Computed values

PaGe (Fm-3m)
functional: r²SCAN
volume per atom: 24.9 A^3/atom

B2 TiPt (Pm-3m)
functional: r2SCAN, from the optical spectrum
free-carrier plasma frequency ωp: 6.28 eV

trigonal NaZnGaN2 (P3m1)
functional: r²SCAN
density: 5.03 g/cm^3
signed distance to the hull of all other phases (positive above): 24 meV/atom
cohesive energy of the solid: 3.30 eV/atom

tetragonal Ce2BiON (I-4m2)
functional: r²SCAN
net magnetic moment μ: 0.00 Bohr magnetons per atom